{"compound": "corundum (Al2O3)", "system": "C atom occupying an O lattice site neighboring a C atom occupying an O lattice site (C_O–C_O), charge +1, spin 1/2, about C1 symmetry, nucleus: Al with 5 O at 1.86 to 1.97 Å and 1 C at 2.04 Å, 2.78 Å from the atom with the most spin", "method": "PBEsol on HSE06 geometries", "remark": "the sign means little, as η is near 1", "²⁷Al quadrupolar coupling constant [MHz]": 3.55}